First-principles data

compound; space group; system; theory; heat of solution of Ta [eV]; heat of solution of Ta at saturation [eV]; change of volume by one atom of Ta [Å³]
Zr4AlC3; P63/mmc, No. 194; dilute limit of Ta doping; r²SCAN; -0.46; -0.06; -5.3
Co8Pd; I4/mmm, No. 139; dilute limit of Ta doping; r²SCAN; 0.16; 2.82; 0.9
Hf4C3N; R-3m, No. 166; dilute limit of Ta doping; r²SCAN; -1.52; -0.02; -3.3
Hf6N; P-31m, No. 162; dilute limit of Ta doping; r²SCAN; 0.50; 0.50; -4.8
Ti5Si4; P41212, No. 92; dilute limit of Ta doping; r²SCAN; -0.95; -0.17; 1.1
Hf3TiN; C2/m, No. 12; dilute limit of Ta doping; r²SCAN; 0.15; 0.15; 0.3
ordered W0.875Mo0.125; R-3m, No. 166; dilute limit of Ta doping; r²SCAN; -0.53; 0.05; 1.9
CoNiSi4; P4/mmm, No. 123; dilute limit of Ta doping; r²SCAN; 0.57; 1.74; 9.4
Co10GaB3; Fm-3m; dilute Ta solute; r²SCAN; -1.49; -0.12; 2.4
ScHf6N8; Fm-3m, No. 225; dilute limit of Ta doping; r²SCAN; -1.47; -0.07; 1.0
Zr2CN; R-3m; dilute Ta solute; r²SCAN; -0.93; 0.50; -3.8
Zr6CN; P-31c, No. 163; dilute limit of Ta doping; r²SCAN; 0.34; 0.34; -5.3
NbSi; Cmcm, No. 63; dilute limit of Ta doping; r²SCAN; -0.68; 0.30; -0.3